compound  symmetry  method  mixing enthalpy with respect to Pbcm RbAsO₂ and Pbcm CsAsO₂ [meV per atom]
Cs₃RbAs₄O₈  Pm  r2SCAN  4.178